With harmonic transition-state theory on rev-vdW-DF2, we obtain for the reaction NH* → H* + N* on Al-terminated NiAl(100) (remark: this method missed its lab check on barriers) a log10 of the forward rate coefficient in s⁻¹ at 200 °C of -1.8, a log10 of the forward rate coefficient in s⁻¹ at 300 °C of 0.9, a log10 of the forward rate coefficient in s⁻¹ at 400 °C of 2.8 and a log10 of the reverse rate constant in s⁻¹ at 300 °C, per site at unit coverages of -2.9.
Calculations on the CH3OH* → CH3* + OH* step on chd-precovered Ru(0001) (1.9 chd nm⁻²) (1.59 nm² cell, chd: 1,3-cyclohexadiene) with harmonic transition-state theory on RPBE//rev-vdW-DF2 (remark: a structure isn't fully relaxed; the reactant is unbound in this method, so this means little) yield a log10 of the forward rate coefficient in s⁻¹ at 200 °C of -0.1, a log10 of the forward rate coefficient in s⁻¹ at 300 °C of 2.5 and a log10 of the forward rate coefficient in s⁻¹ at 400 °C of 4.3.
With harmonic transition-state theory on rev-vdW-DF2, we obtain for the reaction Hf(CH3O)(MeCp)2(CH3)(NH)* → Hf(CH3O)(MeCp)2(NH)* + CH3* on Hf/N-terminated HfN(100) (remark: this method missed its lab check on barriers) a log10 of the forward rate coefficient in s⁻¹ at 200 °C of 8.7, a log10 of the forward rate coefficient in s⁻¹ at 300 °C of 9.4, a log10 of the forward rate coefficient in s⁻¹ at 400 °C of 9.9 and a log10 of the reverse rate constant in s⁻¹ at 300 °C, per site at unit coverages of -0.8.
Calculations on the reaction Mo(acac)3* + H* → Mo(acac)2* + Hacac* on Mo(110) precovered with 9.1 H per nm² (1.75 nm² cell, Hacac: acetylacetone (enol), acac: acetylacetonate) with harmonic transition-state theory on RPBE//rev-vdW-DF2 (remark: the barrier may be too low, as DFT didn't follow the whole path; DFT didn't follow the whole path; may be too fast, as any rise to the separated fragments isn't counted) yield a log10 of the forward reaction rate per site in s⁻¹ at unit coverages and 200 °C of -14.6, a log10 of the forward reaction rate per site in s⁻¹ at unit coverages and 300 °C of -9.7 and a log10 of the forward reaction rate per site in s⁻¹ at unit coverages and 400 °C of -6.3.
With harmonic transition-state theory on r2SCAN+rVV10//rev-vdW-DF2, we obtain for IrO* dissociation to Ir* and O* on the Ir(100) surface (remark: the same calculation in rev-vdW-DF2 missed its lab check on barriers; a much lower path may exist) a log10 of the forward rate coefficient in s⁻¹ at 200 °C of -5.0, a log10 of the forward rate coefficient in s⁻¹ at 300 °C of -1.9, a log10 of the forward rate coefficient in s⁻¹ at 400 °C of 0.2 and a log10 of the reverse rate constant in s⁻¹ at 300 °C, per site at unit coverages of 6.2.
Calculations on the reaction Sc(acac)2* → Sc(CH3C(O)CHC(CH2)O)(acac)* + H* on Sc/Si-terminated ScSi(010) (axes c < a < b) (acac: acetylacetonate) with harmonic transition-state theory on optB88-vdW//rev-vdW-DF2 (remark: the same calculation in rev-vdW-DF2 missed its lab check on barriers) yield a log10 of the forward rate coefficient in s⁻¹ at 200 °C of 5.7, a log10 of the forward rate coefficient in s⁻¹ at 300 °C of 7.0, a log10 of the forward rate coefficient in s⁻¹ at 400 °C of 7.9 and a log10 of the reverse rate constant in s⁻¹ at 300 °C, per site at unit coverages of 2.3.
With harmonic transition-state theory on rev-vdW-DF2, we obtain for PH2(a) → PH(a) + H(a) on the Rh(100) facet (remark: this method missed its lab check on barriers; the saddle is mainly another motion than the bond's breaking) a log10 of the forward rate coefficient in s⁻¹ at 200 °C of 12.3, a log10 of the forward rate coefficient in s⁻¹ at 300 °C of 12.3, a log10 of the forward rate coefficient in s⁻¹ at 400 °C of 12.3 and a log10 of the reverse rate constant in s⁻¹ at 300 °C, per site at unit coverages of -0.7.
Calculations on the reaction Ni(CH2CHCH2)(Cp)* → Ni(CH2CCH2)(Cp)* + H* on Si-terminated NiSi2(111) precovered with 5.2 H per nm² (slab cell with a surface area of 1.15 nm²) with harmonic transition-state theory on rev-vdW-DF2 (remark: this method missed its lab check on clean surfaces' barriers; the saddle is mainly another motion than the bond's breaking; may be too fast, as any rise to the separated fragments isn't counted) yield a log10 of the forward rate coefficient in s⁻¹ at 200 °C of 0.2, a log10 of the forward rate coefficient in s⁻¹ at 300 °C of 2.4, a log10 of the forward rate coefficient in s⁻¹ at 400 °C of 4.0 and a log10(sr) at 300 °C, with sr the reactive sticking coefficient without blocking by the layer of -3.0.